Calculated properties

WRu$_3$Si$_2$ (P4/mmm, No. 123), neutral N$_{i}$ defect, 24-atom cell, from the pure elements | BLYP (remark: doubtful: it includes the strain energy of another functional's geometry) | defect formation enthalpy ΔH$_f$ 0.19 eV
ScOI, sheet | vdW-DF-cx | ionization potential (IP) 5.81 eV
VRh3 (Pm-3m), Na substituting for V, 1 in 8 | SevenNet-0 (machine-learned potential) | energy of substitution 1.71 eV
PtGeS$_2$Se (C2/m, No. 12) | Hartree-Fock | calculated maximum bandgap in the neighbourhood of the Fermi energy 7.906 eV | calculated energy separation between the highest filled and lowest empty states 7.906 eV
CaCu2Zn2 (I4/mmm), (100) surface, 8.2 Å film | DFT-r2SCAN | near-Fermi-level density of states (DOS, window half-width ≈ 0.2 eV) 0.424 states/eV per atom
Ba2Pt6GeAs (R-3m), (11-20) surface, 13.4 Å film | PET-MAD-S 1.6 (machine-learned potential) | surface energy per unit area 0.98 J m⁻²
IrPt$_8$ (I4/mmm, No. 139) | DFT-PBEsol | near-Fermi-level density of states (DOS, window half-width ≈ 0.2 eV) 1.765 states/eV per atom | Hill-averaged shear modulus G$_H$ 81.36 GPa | modulus of elasticity (Hill average) 223.7 GPa | single-crystal elastic constant C11 410.2 GPa | single-crystal elastic constant C12 227.5 GPa | single-crystal elastic constant C13 255.8 GPa
Sc7Co2Se2 (Imm2), (010) surface, 20.7 Å film | DFT-r2SCAN | surface energy per unit area 1.89 J m⁻²
GaAl$_6$P$_3$As$_4$ (C2/m, No. 12), Zn$_{Al}$ defect (next to 5 As and 1 P), 1 in 18 | DFT-HSE06 (remark: doubtful: it includes the strain energy of another functional's geometry) | energy of substitution 0.77 eV
PdAg$_2$GaF$_6$ (P-1, No. 2) | DFT-r2SCAN | lattice parameter a 5.148 Å | b-axis length 5.322 Å | c lattice constant 5.483 Å
Zr$_2$Ta$_3$Si$_4$ (P2$_1$/c, No. 14), neutral v$_{Si}$ defect (next to 1 Si, 5 Ta and 3 Zr), 36-atom cell, from the pure elements | DFT-PBEsol | defect formation enthalpy ΔH$_f$ 3.01 eV
LiLa2ReO6 (P21/c), neutral Re vacancy, 40-atom cell, from the pure elements | r2SCAN+D3(BJ) (remark: doubtful: it includes the strain energy of another functional's geometry) | defect formation enthalpy ΔH$_f$ 2.77 eV
CsH4AlO2F4 (C2/c), neutral Al interstitial, 24-atom cell, from the pure elements | DFT-r2SCAN | defect formation enthalpy ΔH$_f$ 1.62 eV
TaW$_2$Mo (Fm-3m, No. 225) | PBEsol+DMFT | largest lasting magnetic moment of any d shell in the paramagnetic regime 0.000 μB | maximum equal-time d-shell moment 1.731 μB
(110)-oriented Au$_2$CuSn$_4$ surface (C2/m, No. 12), 7.7 Å film | DFT-HSE06 (remark: doubtful: it includes the strain energy of another functional's geometry) | surface energy per unit area 0.64 J m⁻²
Ga$_6$Al$_2$AsSb$_7$ (P3m1, No. 156), neutral v$_{Ga}$ defect (site 5 of 6), 48-atom cell, from the pure elements | r2SCAN+D3(BJ)-ATM (remark: doubtful: it includes the strain energy of another functional's geometry) | defect formation enthalpy ΔH$_f$ 2.76 eV